First-principles data

B3LYP-D4/C-PCM with 12 explicit outer waters gives the aqueous [Zr(OH)6]²⁻ ion (S = 0 state in an octahedral environment) an average Zr–OH bond length of 2.123 Å, an average number of hydrogen bonds donated to outer-sphere water molecules of 4 and an average number of hydrogen bonds accepted from outer-sphere water molecules of 10.